First-principles data

ferroelectric Pca2_1 Hf0.5Zr0.5O2(001) film sandwiched between O-terminated IrO2(100) electrodes under short-circuit conditions, 8 cation planes thick, ordered alloy, rutile IrO2 strained to fit the film, abrupt single-domain model, polarization counted from cubic fluorite, with 1/2 N added for each outermost cation at its top interface, polarized away from the top interface, at the interface that the polarization points away from
functional: r²SCAN+rVV10
remark: not checked against measurements; an electrode reconstructed; the film reconstructed here
areal density of N-N bonds: 1.3 per nm²
shortest length of N-N bonds: 1.12 Å
mean length of N-N bonds: 1.12 Å
areal density of N-O bonds: 1.3 per nm²
shortest length of N-O bonds: 1.30 Å
mean length of N-O bonds: 1.30 Å